Calculated properties

Compound & Space group & System & Method & Volume [Å³ per atom] \\
\hline
As₆Ga₅In & P3m1 & - & r2SCAN & 23.7 \\
GeSi₉Sn₂ & P3m1 & uniaxial strain ∥ [0001]: +1.2% & PBEsol & 22.4 \\
Al₂CrCu₂W & P4mm & - & MACE-MPA-0 (machine-learned potential) & 13.5 \\
Ba₂O₆SnZr & Fm3̄m & - & PBEsol & 14.3 \\